Calculated properties

According to DFT-r2SCAN, the 193Ir Mössbauer spectrum of KPuIrO6 (space group Imma) has an Ir isomer shift δ (vs. Ir metal) of 0.08 mm/s.

According to DFT-r2SCAN, the 193Ir Mössbauer spectrum of Sc2IrAuGa4 (space group Amm2) has an Ir isomer shift δ (vs. Ir metal) of 0.19 mm/s.

At the DFT-r2SCAN level, the 193Ir nuclear gamma resonance (NGR) spectrum of tetragonal TbIr2Si2 (space group I4/mmm) shows an Ir isomer shift δ (vs. Ir metal) of -0.08 mm/s.

According to r2SCAN+rVV10, the 193Ir nuclear gamma resonance (NGR) spectrum of triclinic In6IrCl10 (space group P-1) has an Ir isomer shift δ (vs. Ir metal) of -0.32 mm/s.

At the DFT-r2SCAN level, the 193Ir nuclear gamma resonance (NGR) spectrum of tetragonal Ni15IrZn4 (space group P4/mmm) shows an Ir isomer shift δ (vs. Ir metal) of 0.85 mm/s.

According to DFT-r2SCAN, the 193Ir Mössbauer spectrum of CaTi2Ir2 (space group I4/mmm) has an Ir isomer shift δ (vs. Ir metal) of 2.95 mm/s.

According to DFT-r2SCAN, the 193Ir nuclear gamma resonance (NGR) spectrum of tetragonal CaTiIr2Al (space group I-4m2) has an Ir isomer shift δ (vs. Ir metal) of 2.28 mm/s.

According to r2SCAN+rVV10, the 193Ir nuclear gamma resonance (NGR) spectrum of monoclinic Pd5IrSe12 (space group C2/m) has an Ir isomer shift δ (vs. Ir metal) of -0.59 mm/s.

At the r2SCAN+rVV10 level, the 193Ir nuclear gamma resonance (NGR) spectrum of rhombohedral Ac2IrBr (space group R-3m) shows an Ir isomer shift δ (vs. Ir metal) of 3.25 mm/s.

According to DFT-r2SCAN, the 193Ir nuclear gamma resonance (NGR) spectrum of rhombohedral Ba3CaIrO6 (space group R-3c) has an Ir isomer shift δ (vs. Ir metal) of -0.94 mm/s.

At the DFT-r2SCAN level, the 193Ir nuclear gamma resonance (NGR) spectrum of tetragonal Rh2IrO6 (space group P42/mnm) shows an Ir isomer shift δ (vs. Ir metal) of -0.27 mm/s.

At the DFT-r2SCAN level, the 193Ir nuclear gamma resonance (NGR) spectrum of rhombohedral SrIrCu2 (space group R3m) shows an Ir isomer shift δ (vs. Ir metal) of 1.05 mm/s.

At the DFT-r2SCAN level, the 193Ir Mössbauer spectrum of Ba2IrAuZn6 (space group Fm-3m) shows an Ir isomer shift δ (vs. Ir metal) of 0.49 mm/s and a quadrupole splitting (QS) at the Ir site of 0.00 mm/s.

At the DFT-r2SCAN level, the 193Ir Mössbauer spectrum of HfCo4Ir (space group F-43m) shows an Ir isomer shift δ (vs. Ir metal) of 0.25 mm/s and a quadrupole splitting (QS) at the Ir site of 0.00 mm/s.

At the DFT-r2SCAN level, the 193Ir Mössbauer spectrum of LaIr2Zn4 (space group P42/mnm) shows an Ir isomer shift δ (vs. Ir metal) of 0.88 mm/s.

According to DFT-r2SCAN, the 193Ir Mössbauer spectrum of La5Ir2Pt2 (space group Cmce) has an Ir isomer shift δ (vs. Ir metal) of 2.40 mm/s.